First-principles data

r2SCAN predicts that orthorhombic VCoSi(210) in Pnma, orthorhombic has an E_surf of 2.49 J m⁻².
r2SCAN predicts that triclinic K14(Se3)(PO4)4(10-1) in P1, triclinic has an E_surf of 0.25 J m⁻².
r2SCAN gives rhombohedral ZrWC2(10-14) in R-3m, rhombohedral an E_surf of 1.45 J m⁻².
r2SCAN gives tetragonal Li2Fe3Si3(001) in P4/nmm, tetragonal an E_surf of 0.51 J m⁻².